Simulation summary

| compound | symmetry | system | theory | remark | result |
|---|---|---|---|---|---|
| Ru | P63/mmc, No. 194 | Li on a lattice site (Li_Ru) | PBEsol + defect scattering theory | - | direction-averaged residual resistivity per atomic percent in the dilute limit 6.40 μΩ cm per at.% |
| a-SiO2 with 4.1 F/nm² | - | (dimethylamino)trimethylsilane adsorbed, in-plane cell area 1.45 nm² | r2SCAN+rVV10 | one patch of a glass that a learned potential made; the slab has a lower form | shortest adsorbate–surface H–O distance (H of the adsorbate, O of the surface) 2.51 angstrom; Q_Bader(adsorbate) 0.04 e |